Calculations on tetragonal SiS2 in I-42d (-0.8% biaxial strain in the (100) plane) with sX-LDA yield a calculated E_g of 3.67 eV.
Calculations on YPdSn in P-62m (on the lattice of LaPdSn) with MS1 yield a calculated E_g of 0.00 eV.
With OFR2, we obtain for zirconium nitride (Zr3N2) in R-3m (+1.2% uniaxial strain parallel to [1-100]) a calculated E_g of 0.00 eV.
With DFT-HSE06, we obtain for Pb5C4Ge in I-4m2 (+1% biaxial strain in the (001) plane) a calculated E_g of 0.00 eV.
Calculations on As4Ga4MgSe in R3m (lattice fixed to that of MgAl4As4Se) with evGW0@r2SCAN yield a calculated E_g of 1.48 eV.
Calculations on the Hf-Zr-Au-Sn compound HfZr5AuSn in Pmm2 with DFT (LDA) yield a calculated E_g of 0.00 eV.
Calculations on MgGa2GeN4 in I-42m with BEEF-vdW yield a calculated E_g of 2.00 eV.
With mBEEF, we obtain for the Mo-Rh-Co compound Mo3Rh2Co in P-6m2 (at p = 8 GPa) a calculated E_g of 0.00 eV.
With DSH, we obtain for BrPSr2 in I4_1/amd a calculated E_g of 2.50 eV.
Calculations on calcium oxide (CaO2) in Immm (-0.75% (100) biaxial strain) with DFT (LDA) yield a calculated E_g of 1.79 eV.
With DFT-HSE06, we obtain for gallium niobium oxide (GaNbO4) in C2/m a calculated E_g of 5.21 eV.
Calculations on O7Sc2Si2 in P2_1/c (lattice fixed to that of Y2Si2O7) with DFT-PBEsol yield a calculated E_g of 4.19 eV.
Calculations on rubidium rhodium telluride (RbRhTe2) in P-3m1 with LAK yield a calculated E_g of 0.74 eV.
With DFT-r2SCAN, we obtain for the Ni-Au-Sn compound Ni2AuSn2 in P3m1 (at p = 3 GPa) a calculated E_g of 0.00 eV.
Calculations on Ga3AlBP5 in R3m with HISS yield a calculated E_g of 1.98 eV.
With DFT-PBEsol, we obtain for Be2Cd3STe4 in Imm2 (at p = 6 GPa) a calculated E_g of 1.13 eV.
Calculations on S2Te2WZr in P3m1 (lattice fixed to that of TiWS2Te2) with HSE12 yield a calculated E_g of 0.00 eV.
With DFT-HSE06, we obtain for ordered Zn0.25Hg0.75Te in Amm2 a calculated E_g of 0.46 eV.
Calculations on yttrium iridium phosphide (YIrP2) in I-4m2 (lattice fixed to that of YNiP2) with DFT-r2SCAN yield a calculated E_g of 0.00 eV.
With mBEEF, we obtain for CN in Pnnm (-4.5% (010) biaxial strain) a calculated E_g of 4.55 eV.
Calculations on the Y-Ru-Ga compound YRuGa in P-62m with HISS yield a calculated E_g of 0.00 eV.
Calculations on inverse perovskite Ca3OSn with B1WC yield a calculated E_g of 0.47 eV.
Calculations on Sn7Ge4Si in P3m1 (+2.4% biaxial strain in the (0001) plane) with WC yield a calculated E_g of 0.00 eV.
Calculations on CHfNTi in Pmn2_1 with DFT (LDA) yield a calculated E_g of 0.00 eV.